DFT results

Ni at the coincidence interface of Ru(0001) with Ta-terminated WC-type TaN(0001) (most stable site, one solute atom per 1.01 nm², matched at 16:13 surface cells, rotated by 13.9°, TaN strained by 2.2% and 2.2%) was studied in DFT-r2SCAN (remark: an idealized interface, with no sites tried inside the TaN), where its shortest Ni-Ta distance from the solute equals 2.45 Å, its shortest Ni-Ru distance from the solute equals 2.50 Å, its Bader charge of the Ni solute equals -0.23 e, its Hirshfeld magnetic moment of the Ni solute equals 0.00 μB and its Voronoi volume of the Ni solute equals 13.2 Å³.